According to r2SCAN with a full core hole, an O atom (of a hydroxyl; neighbours Ga at 1.84 Å (which has 4 O), In at 2.15 Å (6 O); H at 0.987 Å; 0.99 Å from the defect) at interstitial H (charge +1; as a hydroxyl; nearest metals Ga at 2.2 Å, Ga at 2.5 Å, In at 2.6 Å, Ga at 2.8 Å and Ga at 3.0 Å) in amorphous In-Ga mixed oxide with a molar In-to-Ga ratio of 1:5 (remark: such values missed their lab check; a learned potential made the glass) has an oxygen K-edge absorption threshold shift ΔE relative to the same atom in the absence of the defect of 1.70 eV and an O K-edge absorption centroid shift relative to the same atom without the defect of 0.86 eV.
According to r2SCAN with half a core hole, an O atom (neighbours Zn at 2.01 Å (which has 4 O), In at 2.09 Å (4 O), In at 2.24 Å (5 O), In at 2.28 Å (6 O); 2.61 Å from the defect) at an O vacancy (charge 0; the missing O was bonded to 3 In and 1 Zn; nearest metals Zn at 1.6 Å, In at 2.1 Å, In at 2.3 Å, In at 2.8 Å and In at 2.9 Å) in amorphous In-Ga-Zn-O (In:Ga:Zn = 5:1:6) (remark: such values missed their lab check; a learned potential made the glass) has an oxygen K-edge absorption threshold shift ΔE relative to the same atom in the absence of the defect of -0.48 eV and an O K-edge absorption centroid shift relative to the same atom without the defect of -0.33 eV.